Computed values

a mean-field microkinetic model on optB88-vdW//rev-vdW-DF2 (worse than guessing on published processes) predicts that the EBCHDRu–purge–NH3–purge sequence for thermal ALD of Ru on a Ru(0001) substrate (doses: 10 Pa for 2 s then 100 Pa for 10 s, with 5 s purges, PhEt: ethylbenzene, chd: 1,3-cyclohexadiene) (remark: this model missed its lab check; the model has no sink for the precursor's carbon, so any that stays limits growth; no growth of Ru, with solid C favoured; that may be false, as this functional puts deposition too far uphill) has a net areal density of Ru atoms added per cycle at 100 °C of 0.00 atoms/nm², a net areal density of Ru atoms added per cycle at 200 °C of 0.00 atoms/nm² and a net areal density of Ru atoms added per cycle at 300 °C of 0.00 atoms/nm².
a mean-field microkinetic model on RPBE//rev-vdW-DF2 (worse than guessing on published processes) predicts that thermal ALD of RuSi on Ru/Si-terminated CsCl-type RuSi(110) from Ru(acac)2(CO)2, then Si2H6 (doses: 10 Pa for 2 s then 100 Pa for 10 s, with 5 s purges, acac: acetylacetonate) (remark: this model missed its lab check; the model has no sink for the precursor's carbon, so any that stays limits growth; saturation is unsure, as dense layers rebuild the surface; no growth of RuSi; that may be false, as this functional puts deposition too far uphill) has a net areal density of Ru atoms added per cycle at 400 °C of 0.00 atoms/nm² and a net areal density of Si atoms added per cycle at 400 °C of 0.00 atoms/nm².